HSE06+SOC run on CuAs3O8 (C2/m, No. 12), hole transport (remark: The holes are so heavy that they may hop rather than move in bands, which the calculation assumes) finished: Seebeck coefficient S at T = 900 K and doping concentration 1e+18 cm⁻³ = -439 μV/K, Seebeck coefficient S at T = 900 K and doping concentration 1e+19 cm⁻³ = 386 μV/K, Seebeck coefficient S at T = 900 K and doping concentration 1e+20 cm⁻³ = 418 μV/K, Seebeck coefficient S at T = 900 K and doping concentration 1e+21 cm⁻³ = 218 μV/K
r2SCAN+U run on PbCo(PO4)2 (C2/m) finished: per-atom electron population of the occupied P(3p) states = 1.0, occupied P 3p band centre relative to the VBM = -5.62 eV, per-atom electron population of the occupied O(2p) states = 5.0, occupied O 2p band centre relative to the VBM = -3.52 eV
HSE06 run on KLi4Cu3F12 (Im-3, No. 204) finished: magnitude of the largest Cu magnetic moment within atomic spheres = 0.82 μB
r2SCAN+SOC run on AgBiMnCl6 (P-31c) finished: anisotropy constant K = -0.0084 MJ/m³, magnetocrystalline anisotropy (MCA) = -0.012 meV per magnetic atom
r2SCAN+U run on EuNbF6 (R-3m) finished: Curie temp. = 13 K, magnetic transition temperature (MFA) = 18 K, Curie–Weiss θ = 5.4 K, bandwidth of spin-wave excitations = 9.8 meV, magnon stiffness = 7.6 meV Å², exchange stiffness A = 0.15 pJ/m
r2SCAN run on BaIn4 (P-1, No. 2) finished: elastic modulus c35 = 0.3 GPa
r2SCAN+rVV10 run on PdSe2 (001) grown on Ge (100) finished: interfacial dipole shift = -0.06 eV
r2SCAN run on PdAuZn5 (P4/mmm, No. 123) finished: unsigned quadrupole coupling constant (QCC) of Au = 255 MHz, highest nuclear quadrupole resonance frequency of gold = 128 MHz
HSE06+SOC run on Cu2CdSnTe2S2 (Fmm2, No. 42), hole transport finished: maximum PF/τ at 300 K with a Seebeck coefficient of at least 100 μV/K in magnitude = 5.3 ×10¹⁰ W/(m K² s), maximum PF/τ at 600 K with a Seebeck coefficient of at least 100 μV/K in magnitude = 33 ×10¹⁰ W/(m K² s)
r2SCAN with HSE06 band edges run on LaZn3As3 (Pnma, No. 62), Zr_La center, in the growth environment that most promotes this defect (remark: further charges may be stable) finished: energy of formation for net charge -1 with the electron chemical potential at the VBM = 2.42 eV
r2SCAN run on Ba2CeNpO6 (Fm-3m) finished: saturation magnetic polarisation Js = 0.20 T
r2SCAN+rVV10 run on Cs4Pr6OsI13 (C2/m) (remark: 4f levels left out) finished: energy above the ground-state hull = 0.0 meV atom⁻¹, non-4f contribution to the total magnetic moment = 0.00 μB per formula unit, formation energy E_f calculated with spin–orbit coupling (SOC) = -1.530 eV/atom
r2SCAN run on Be2Si2As3P (C2) finished: root mean square displacement (RMSD) of Be along the crystallographic a axis at 298 K = 0.088 angstrom, b-axis RMS displacement of Be at 298 K = 0.088 angstrom, rms displacement of Be along c at 298 K = 0.088 angstrom, root mean square displacement (RMSD) of Si along the crystallographic a axis at 298 K = 0.073 angstrom, b-axis RMS displacement of Si at 298 K = 0.074 angstrom, rms displacement of Si along c at 298 K = 0.074 angstrom
r2SCAN run on HfPd12Au6 (R-3, No. 148) finished: zz component of the Hf electric-field-gradient tensor in its principal axis system = -2.71 ×10²¹ V/m², unsigned quadrupole coupling constant (QCC) of Hf = 220 MHz, highest nuclear quadrupole resonance frequency of hafnium = 47.2 MHz, zz component of the Au electric-field-gradient tensor in its principal axis system = -1.59 ×10²¹ V/m², quadrupole asymmetry parameter for gold = 0.91
r2SCAN+rVV10 and r2SCAN run on Ga2Te2Se (Cc) finished: electron-polaron mass m_pol = 0.32 mₑ, hole-polaron mass m_pol = 0.75 mₑ
r2SCAN shifted to the HSE06 gap run on BaMnPtO6 (P312, No. 149) finished: index of refraction n for 589 nm light = 1.46
r2SCAN run on La5Ni (Cm) finished: zz component of the Ni electric-field-gradient tensor in its principal axis system = 4.65 ×10²¹ V/m², quadrupole asymmetry parameter for nickel = 0.26, unsigned quadrupole coupling constant (QCC) of Ni = 18.2 MHz, highest nuclear quadrupole resonance frequency of nickel = 9.22 MHz
GW (G0W0 from r2SCAN) run on ordered CuAlSe0.5S1.5 (C2, No. 5) finished: computed band gap = 3.0 eV
HSE06 run on kesterite copper magnesium tin selenide, Sb_Sn center finished: E(+/0) - E_VBM = 0.53 eV, E_CBM - E(+/0) = 0.44 eV
r2SCAN+SOC run on Bi2Ge2S5 (P-3m1, No. 164), hole transport (remark: The undoped crystal's own electrons and holes change the coefficient by 10 μV/K or more up to 10¹⁹ per cm³ at 600 K and up to 10²⁰ at 900 K, and the second set's often at heavier doping and lower temperature too. Those values hang on the gap, and on giving electrons and holes the same relaxation time. r2SCAN usually makes a gap too narrow. HSE06 gives these bands a gap of 0.62 eV) finished: maximum power factor per unit relaxation time (PF/τ) at 900 K = 56 ×10¹⁰ W/(m K² s)
r2SCAN run on SrZr4(PO4)6 (R-3, No. 148), calculated at 300 K finished: lattice contribution to the thermal conductivity along a within one grain of size 100 nm = 1.2 W/(m·K), κL ∥ b (within one 100 nm grain) = 1.2 W/(m·K), lattice thermal conductivity along the c axis within a single 100 nm grain = 1.1 W/(m·K)
r2SCAN run on LaPtGa2Si (I4mm, No. 107) finished: zz component of the Pt electric-field-gradient tensor in its principal axis system = -5.62 ×10²¹ V/m², quadrupole asymmetry parameter for platinum = 0.00
r2SCAN run on TaCr2 (P6_3/mmc, No. 194) finished: position of the lowest plasmon resonance = 21.02 eV, bandwidth of hyperbolic dispersion = 0.00 eV
r2SCAN run on NbAuAl (I4mm, No. 107), 197Au Mössbauer spectroscopy finished: electric quadrupole splitting at the gold nucleus = -0.82 mm/s, zz component of the Au electric-field-gradient tensor in its principal axis system = -7.75 ×10²¹ V/m², quadrupole asymmetry parameter for gold = 0.00